Simulation summary

[r2SCAN meta-GGA] RuAl (Pm-3m), under a constant hydrostatic pressure of 8 GPa, in tension along [111], other stresses relaxed, stress and strain counted from the hydrostatic state (remark: run without spin, though a magnetic state lies lower at the highest stress; past the first instability in r2SCAN): ρv² of the slowest elastic wave at 15% elongation = 30.3 GPa
[r2SCAN meta-GGA] hexagonal GaN (No. 186), wurtzite-type, uniaxial tension along [0001] superimposed on a constant 8 GPa hydrostatic pressure, other stresses relaxed, stress and strain excluding the hydrostatic preload: ρv² of the slowest elastic wave at 15% elongation = 49.7 GPa
[r2SCAN meta-GGA] cubic CoSi2 (No. 225), C1 (fluorite) structure, pulled along [100] with a hydrostatic tensile preload held at 2 GPa, other stresses relaxed, stress and strain net of the preload (remark: run without spin, though a magnetic state lies lower at the highest stress): ρv² of the slowest elastic wave at 12.5% elongation = 18.4 GPa
[r2SCAN meta-GGA] monoclinic Ga2O3 (No. 12), β-Ga2O3 structure, b < c < a, β = 104°, (100)[011] shear, other stress components relaxed: stiffness of the softest long-wavelength acoustic mode at a shear strain of 21% = 14.1 GPa
[r2SCAN meta-GGA] Cu (Fm-3m), under a constant hydrostatic pressure of 4 GPa, in tension along [100], other stresses relaxed, stress and strain counted from the hydrostatic state (remark: past the first instability in r2SCAN): ρv² of the slowest elastic wave at 10% elongation = -2.5 GPa, ρv² of the slowest elastic wave at 12.5% elongation = -8.3 GPa, ρv² of the slowest elastic wave at 20% elongation = -21.9 GPa, ρv² of the slowest elastic wave at 32.5% elongation = -33.4 GPa
[r2SCAN meta-GGA] Ge (Fd-3m), in biaxial tension in (100), equal strains in the plane, free along its normal: lowest Christoffel eigenvalue ρv² over all propagation directions (14% biaxial strain) = 8.3 GPa
[r2SCAN meta-GGA] hexagonal SiC (No. 186), 4H polytype, [0001] uniaxial compression, all other stress components zero (remark: past the first instability in r2SCAN): stiffness of the softest long-wavelength acoustic mode at 24% compressive strain = -124.3 GPa
[r2SCAN meta-GGA] AlN (P63mc), wurtzite structure, in shear on (10-10) along [-12-10], other stresses relaxed: stiffness of the softest long-wavelength acoustic mode at a shear strain of 21% = 18.8 GPa
[r2SCAN meta-GGA] cubic Ta (No. 229), stretched along [100] with all other stress components relaxed to a constant 2 GPa hydrostatic tension, stress and strain in excess of their hydrostatic values: ρv² of the slowest elastic wave at 15% elongation = 12.9 GPa
[r2SCAN meta-GGA] cubic Mo (No. 229), uniaxial strain ε_zz, z ⊥ (110), ε_xx = ε_yy = ε_xy = 0 (remark: past the first instability in r2SCAN): ρv² of the slowest elastic wave at 21% elongation = 10.6 GPa, ρv² of the slowest elastic wave at 24% elongation = 7.6 GPa
[r2SCAN meta-GGA] cubic InP (No. 216), under uniaxial compression along [110], all other stress components relaxed: stiffness of the softest long-wavelength acoustic mode at 12% compressive strain = 1.8 GPa
[r2SCAN meta-GGA] cubic AlNi (No. 221), uniaxial strain ε_zz, z ⊥ (100), ε_xx = ε_yy = ε_xy = 0 (remark: run without spin, though a magnetic state lies lower at the highest stress): ρv² of the slowest elastic wave at 18% elongation = 21.6 GPa
[r2SCAN meta-GGA] hexagonal Ru (No. 194), stretched along [0001] with all other stress components relaxed to a constant 2 GPa hydrostatic tension, stress and strain in excess of their hydrostatic values: ρv² of the slowest elastic wave at 5% elongation = 142.6 GPa
[r2SCAN meta-GGA] rhombohedral NbLiO3 (No. 161), isostructural with LiNbO3, stretched biaxially to equal strains in the (10-10) plane, thickness free to change: lowest Christoffel eigenvalue ρv² over all propagation directions (6% biaxial strain) = 0.5 GPa
[r2SCAN meta-GGA] TiSi2 (Fddd), C54 structure, axes b < a < c, in shear on (001) along [010], other stresses relaxed (remark: past the first instability in r2SCAN): stiffness of the softest long-wavelength acoustic mode at a shear strain of 24.5% = -92.3 GPa
[r2SCAN meta-GGA] cubic Nb (No. 229), under uniaxial tension along [110], all other stress components relaxed (remark: the structure may change to another form before the highest stress; past the first instability in r2SCAN): ρv² of the slowest elastic wave at 15% elongation = -3.8 GPa, ρv² of the slowest elastic wave at 17.5% elongation = -6.4 GPa, ρv² of the slowest elastic wave at 30% elongation = -2.9 GPa
[r2SCAN meta-GGA] hexagonal Si3N4 (No. 176), β-Si3N4 prototype, balanced biaxial tensile strain in (11-20), Poisson relaxation allowed along the normal (remark: past the first instability in r2SCAN): lowest Christoffel eigenvalue ρv² over all propagation directions (18% biaxial strain) = -193.0 GPa
[r2SCAN meta-GGA] trigonal SiO2 (No. 152), trigonal α-quartz lattice, (01-11)[2-1-10] shear loading, other strains unconstrained (remark: the indices depend on the axes' setting, which may be turned 180° about c from the usual one): stiffness of the softest long-wavelength acoustic mode at a shear strain of 28% = 19.9 GPa
[r2SCAN meta-GGA] hexagonal ZrB2 (No. 191), AlB2 structure, sheared on the (0001) plane in the [2-1-10] direction, all other stresses zero: stiffness of the softest long-wavelength acoustic mode at a shear strain of 14% = 124.2 GPa, stiffness of the softest long-wavelength acoustic mode at a shear strain of 21% = 60.8 GPa
[r2SCAN meta-GGA] hexagonal TaN (No. 187), WC structure, sheared on the (0001) plane in the [2-1-10] direction, all other stresses zero (remark: past the first instability in r2SCAN): stiffness of the softest long-wavelength acoustic mode at a shear strain of 17.5% = -42.6 GPa, stiffness of the softest long-wavelength acoustic mode at a shear strain of 21% = -570.1 GPa, stiffness of the softest long-wavelength acoustic mode at a shear strain of 24.5% = -4611.4 GPa
[r2SCAN meta-GGA] cubic C (No. 227), under uniaxial tension along [100], all other stress components relaxed: ρv² of the slowest elastic wave at 30% elongation = 22.3 GPa
[r2SCAN meta-GGA] cubic Au (No. 225), under uniaxial tension along [111], all other stress components relaxed (remark: past the first instability in r2SCAN): ρv² of the slowest elastic wave at 7.5% elongation = -5.9 GPa, ρv² of the slowest elastic wave at 10% elongation = -10.0 GPa, ρv² of the slowest elastic wave at 15% elongation = -13.3 GPa
[r2SCAN meta-GGA] tetragonal MoSi2 (No. 139), C11b phase, under uniaxial tensile stress along [101] (remark: past the first instability in r2SCAN): ρv² of the slowest elastic wave at 12.5% elongation = 63.0 GPa
[r2SCAN meta-GGA] tetragonal WSi2 (No. 139), C11b phase, under uniaxial tensile stress along [101] (remark: past the first instability in r2SCAN): ρv² of the slowest elastic wave at 12.5% elongation = 52.1 GPa
[r2SCAN meta-GGA] W (Im-3m), in shear on (110) along [001], other stresses relaxed: stiffness of the softest long-wavelength acoustic mode at a shear strain of 28% = 23.0 GPa
[r2SCAN meta-GGA] cubic Al (No. 225), under uniaxial tension along [221], all other stress components relaxed: ρv² of the slowest elastic wave at 10% elongation = 3.5 GPa